With PBEsol on r2SCAN+rVV10 geometries, we obtain for a free-standing (001) film of 6 cation layers cut from brookite (Pbca) TiO2 (indexed on a 9.2 × 5.4 × 5.1 Å cell, at -2% biaxial strain, bare) (remark: not checked against measurements; these methods wrongly put other TiO2 phases below rutile) an energy relative to the bulk rutile (P42/mnm) phase without strain of 247.3 meV per cation and an energy of the equally strained crystal that it was cut from relative to the bulk rutile (P42/mnm) phase without strain of -17.7 meV per cation.